Q: What does RPBE//rev-vdW-DF2 give for the reaction 5 MoOCl4(g) + 13/2 Si2H6(g) → Mo5Si3(s) + 5 SiCl4(g) + 5 SiO(g) + 39/2 H2(g) (remark: this method missed its lab check, putting depositions too far uphill)?
A: The electronic reaction energy ΔEr is -7.42 eV, the Gibbs free energy of reaction at 200 °C and 1 bar partial pressure of each gas is -17.56 eV, the Gibbs free energy of reaction at 300 °C and 1 bar partial pressure of each gas is -19.47 eV and the Gibbs free energy of reaction at 400 °C and 1 bar partial pressure of each gas is -21.40 eV.